Calculated properties

r2SCAN meta-GGA run on Zr4NiPtGe2Si2 (No. 8) finished: mean Ni–neighbor distance (4 nearest neighbors) = 2.386 Å, mean Pt–neighbor distance (4 nearest neighbors) = 2.455 Å
DFT (PBEsol) run on (010)-oriented NdB3O6 surface (No. 15), film 8.0 angstroms in thickness finished: ionization potential = 5.9 eV